Calculated properties

Hf2SnGeO8 (space group C2/m)
functional: PBE
volume per atom: 11 Å³ per atom